Computed values

Task: estimate the HSE06-D3(BJ) on r2SCAN+rVV10 geometries result for a bilayer of SnSSe (Se-Sn-S from the bottom) on PtSe2 in AbC BcA stacking (sites lettered from the bottom, anions in capitals, strained to a common lattice) (remark: not checked against measurements; sensitive to the layer spacing, which this method didn't relax).
Answer: energy relative to AbC AbC stacking -3.79 meV per unit cell